r²SCAN predicts that cobalt gallium germanide (Co5Ga4Ge) (space group P4/mmm) has a ρ of 9.15 g/cm^3, a formation energy ΔEcp relative to the most competing phases of 42 meV per atom, a cohesive energy per atom of 4.02 eV/atom and a Fermi-level density of states of 0.34 per eV per atom.